{"compound": "CrFePt2", "space_group": "Pmma", "method": "PBEsol", "remark": "doubtful", "net magnetic moment μ [μB/atom]": 0.51}
{"compound": "Cr8Co", "space_group": "#139", "system": "under biaxial strain of +3% in the (001) plane", "method": "r²SCAN", "remark": "doubtful", "net magnetic moment μ [μB/atom]": 0.40}